{"compound": "SrSiP2", "space_group": "I-42d", "system": "holes", "method": "HSE06 + SOC", "maximum S²σ/τ at 300 K [×10¹⁰ W/(m K² s)]": 2.8, "maximum S²σ/τ at 600 K [×10¹⁰ W/(m K² s)]": 7.5, "maximum S²σ/τ at 900 K [×10¹⁰ W/(m K² s)]": 15}
{"compound": "triclinic Lu4Hf3O12", "space_group": "P-1", "system": "T = 600 K", "method": "DFT-r2SCAN", "median mean free path Λ of thermal energy carriers [nm]": 28, "median velocity of the phonons responsible for heat conduction [km s⁻¹]": 2.7, "median relaxation time of heat-carrying phonons [ps]": 8.1}